DFT results

Within r2SCAN, Lu₂CN (R-3m) is found to have an E_form of -1.09 eV atom⁻¹.